Computed values

1. ZrN2O5 in P-1: r2SCAN+rVV10 volume 14.9 Å³ per atom